Computed values

* clean wz-ZnO(10-10) surface, ordered monolayer of the phosphonic acid C6H2F5O3P (R-PO(OH)2 → RPO3H* + H*, R = pentafluorophenyl, H* on a surface anion), 3.98 molecules per nm², 2 per cell: rev-vdW-DF2 (remark: this kind of calculation missed its lab check; such tilts were far too large; protons moved, so the layer isn't quite the equation's product) mean tilt of the tails from the surface normal 25 degrees